Simulation summary

Task: estimate the rev-vdW-DF2//r2SCAN+rVV10 result for the reaction [C4H9S]* + MoCl5 → Cl* + [C4H9S]MoCl4* at a full inhibitor layer of butanethiol (bound by BuSH → C4H9S* + ½ H2; 5.9 per nm²), less one molecule per cell, on Mo (110), bare (1.54 nm² cell) (remark: not checked against measurements; other bonds change too).
Answer: reaction energy from the separated reactants to the adsorbed products -4.27 eV

Q: What does r2SCAN + transition-state theory with a kT/h prefactor give for an O vacancy near the interface of HfO2/SiO2 on Si(110) (1.9 Å into the amorphous SiO2 from interface 1, the upper (110) face of Si against SiO2, total charge 0, reaction: Si-Si + H2 → Si-H + H-Si) (remark: one path at one site in one model; not checked against measurements)?
A: The log10 of the ZPE-corrected forward rate constant in s⁻¹ at 125 °C is -7.9, the log10 of the ZPE-corrected forward rate constant in s⁻¹ at 400 °C is 0.9, the base-10 logarithm of the reverse rate constant (s⁻¹) including zero-point energy at 125 °C is -13.5 and the base-10 logarithm of the reverse rate constant (s⁻¹) including zero-point energy at 400 °C is -2.5.

Q: What does r2SCAN molecular dynamics give for a struck Si lattice atom in ordered Si0.5Ge0.5 in #216 (bonded to 4 Ge, 144-atom cell at 0 K, kicked about 3° off [100], 53° from pointing at a bonded neighbour, on a line that passes 1.8 Å from the Ge atom 4.2 Å ahead, one trajectory after a recoil of 18.8 eV)?
A: The time of maximum potential energy is 149.0 fs, the recoil atom displacement at peak potential energy is 5.69 Å, the minimum Ge–Ge distance reached in the cell is 2.64 Å, the minimum Ge–Si distance reached in the cell is 1.90 Å and the minimum Si–Si distance reached in the cell is 1.82 Å.

Q: What does HSE06 on r2SCAN geometries give for an O atom (bonded to 3 In and 1 Zn; to 3 In without the defect; 3.58 Å from the defect) at an O vacancy (charge 0; the missing O was bonded to 3 In and 1 Ga; nearest metals In at 1.5 Å, In at 1.9 Å, Ga at 2.4 Å, In at 2.8 Å and Zn at 3.2 Å) in amorphous In-Ga-Zn-O (In:Ga:Zn = 2:1:1) (remark: such values missed their lab check; a learned potential made the glass; includes a lasting rearrangement of the glass)?
A: The nuclear quadrupole coupling constant C_Q of ¹⁷O is 3.18 MHz.

Q: What does LAK on r2SCAN geometries give for a Ga atom (bonded to 4 O; 3.49 Å from the defect) at an O vacancy (charge +2; the missing O was bonded to 1 In and 2 Ga; nearest metals In at 1.8 Å, Ga at 1.9 Å, Ga at 2.2 Å, Ga at 3.5 Å and Zn at 3.7 Å) in amorphous In-Ga-Zn oxide (In:Ga:Zn = 1:2:1) (remark: such values missed their lab check; a learned potential made the glass; includes a lasting rearrangement of the glass)?
A: The C_Q(⁷¹Ga) is -21.1 MHz.

Q: What does ωB97M-V//ωB97X-D3(BJ) give for gas-phase negative ion formation via e⁻ + SiHCl2I → SiHClI + Cl⁻ (remark: not checked against measurements)?
A: The 0 K thermochemical threshold energy is 1.07 eV.

Q: What does LAK on r2SCAN geometries give for a Zn atom (bonded to 5 O; 3.16 Å from the defect) at interstitial H (charge -1; as H on metal; nearest metals Ga at 1.6 Å, Zn at 1.8 Å, Zn at 2.9 Å, Zn at 3.2 Å and Zn at 3.3 Å) in non-crystalline InGaZnO4 (remark: such values missed their lab check; a learned potential made the glass; the structure isn't a minimum in HSE06; usually not the lowest form at this charge)?
A: The zinc-67 quadrupolar coupling C_Q is -18.8 MHz.

Q: What does harmonic transition-state theory on RPBE//rev-vdW-DF2 give for the reaction CH3CH2CH2* → CH3CHCH2* + H* on Co/Si-terminated CoSi(100)?
A: The log10(kf/s⁻¹) at 200 °C is 6.1, the log10(kf/s⁻¹) at 300 °C is 7.4, the log10(kf/s⁻¹) at 400 °C is 8.3 and the log10 of the reverse rate coefficient in s⁻¹ per surface site at 300 °C, for unit coverages of the reacting species is 7.6.

Task: estimate the LAK on r2SCAN geometries result for an In atom (neighbours O at 2.11, 2.13, 2.16 and 2.18 Å; H at 1.96 Å; nearest metal Ga at 3.40 Å; 1.96 Å from the defect) at an O vacancy holding one H (charge 0; as H on metal; the missing O was bonded to 3 In; nearest metals In at 2.0 Å, In at 2.1 Å, In at 2.1 Å, Ga at 3.5 Å and In at 3.8 Å) in amorphous In-Ga-Zn oxide (In:Ga:Zn = 3:1:1) (remark: not checked against measurements; a learned potential made the glass; it may ionize in a larger cell; the isotropic part lacks core polarization; this form is never the stable one in HSE06).
Answer: ¹¹⁵In Fermi contact hyperfine coupling 55.0 MHz, ¹¹⁵In HFCC (smallest-magnitude principal component) 41.0 MHz, ¹¹⁵In hyperfine interaction along the principal axis of second-strongest coupling 43.0 MHz and ¹¹⁵In hyperfine coupling tensor principal component (largest in magnitude) 81.0 MHz

Q: What does RPBE give for a Cu(Ta) center in TaSi2 in #180 (remark: not checked against measurements)?
A: The ΔEf relative to the most stable Cu site (Ta-rich limit set by E_f = 0 for a native defect) is 4.15 eV, the ΔEf relative to the most stable Cu site (Si-rich limit set by E_f = 0 for a native defect) is 0.00 eV and the relative formation energy of Cu (most stable site = 0) at chemical potentials midway between the two limits is 1.33 eV.

Task: estimate the r2SCAN+rVV10//rev-vdW-DF2 result for the reaction SiHI2* → SiHI* + I* on Si-terminated PtSi(011) (axes b < a < c) (remark: the same calculation in rev-vdW-DF2 missed its lab check; the saddle has no imaginary mode on a rigid slab).
Answer: forward activation barrier from the adsorbed reactant 0.21 eV

Task: estimate the B2GP-PLYP-D3(BJ)//ωB97X-D3(BJ) result for gas-phase negative ion formation via e⁻ + IrH(PF3)4 → Ir(PF3)4 + H⁻ (remark: not checked against measurements).
Answer: 0 K thermochemical threshold energy 3.01 eV

Task: estimate the HSE06-D3(BJ)//r2SCAN+rVV10 result for the etch step *Hf + *OH + HCl(g) + H2O(g) → *Hf-Cl + H2O(g) + H2O(g) (HCl turning OH into H2O, with H2O as the proton's relay) on aminated m-HfO2(001) with 3.8 bridging NH2 and 3.8 bridging OH per nm² (1.06 nm² cell) (remark: not checked against measurements; the surface is metastable, as it has a lower form).
Answer: coadsorption energy of the two molecules before reaction (negative = bound) -0.82 eV and most favorable ΔEr among the sites examined, with reactants and products both at infinite separation 0.53 eV

Task: estimate the DD-PBE0 on HSE06 geometries result for a Mn(i) center in diamond cubic Si (charge +2, spin 5/2, about Td symmetry, nucleus: Si with 4 Si at 2.35 Å, 4.82 Å from the atom with the most spin, mean of 4 alike).
Answer: Voronoi atomic spin population ρ 0.025 electrons

Q: What does RPBE//rev-vdW-DF2 give for CH3C(CH3)NCH(a) → CH3C(CH2)NCH(a) + H(a) on the Si-terminated (111) face of CoSi2?
A: The forward activation barrier from the adsorbed reactant is 1.21 eV.

Task: estimate the r2SCAN result for Vac(C)–Vac(C) in β-SiC (in its lowest form at each charge) (remark: not checked against measurements).
Answer: (+1/0) defect level above the top of the valence band 1.43 eV, pressure coefficient of the energy separation from the VBM up to the (+1/0) level 5 meV/GPa and pressure coefficient of EC − ε(+1/0) -8 meV/GPa